Computed values

Within DFT-r2SCAN, platinum silicide (P6₃/mmc) (keeping the PtGe lattice) is found to have an elastic Debye temperature θD of 287.0 K.

Within PET-OMat-S (machine-learned potential), Sn₆PdSe₂ (P6̄2m) is found to have a volume of 25.8 A^3/atom.

MnIr₇ (I4/mmm) was studied in DFT-PBEsol, where its calculated density equals 21.07 g/cc, its ⟨dNN⟩ equals 2.690 Å, its cell parameter a equals 5.380 Å, its unit-cell edge length c equals 7.624 Å and its average distance from the Ir site to its 12 nearest neighbors equals 2.692 Å.

Within SOGGA, Pb₂Sn₄CdHgTe₈ (Fmmm) is found to have a volume of 30.0 A^3/atom.

CoPt₄Ni₃Si₄ (Pm) ((001) biaxial strain, ε = +3%) was studied in SevenNet-0 (machine-learned potential), where its energy difference ΔE with respect to the unstrained lattice equals 13.62 meV per atom and its mean biaxial stress (tension positive) equals 5.678 GPa.

Cs₂NaMnH₆ (P3̄m1) (parallel (FM) spin order) was studied in DFT-HSE06, where its largest on-site spin moment equals 2.144 Bohr magnetons.

Within PBEsol+D3(BJ), KLiTlP (R3m) is found to have a hole effective mass mh* harmonically averaged over directions of 0.463 m_e, an arithmetic mean of the Voigt and Reuss shear moduli of 16.16 GPa, an aggregate Young's modulus Y (VRH) of 40.64 GPa, a single-crystal elastic constant C11 of 57.42 GPa and a single-crystal elastic constant C12 of 20.30 GPa.

TiZr₂C₂ (Immm) ((001) biaxial strain, ε = +3%) was studied in DFT-PBEsol, where its volume equals 14.7 A^3/atom.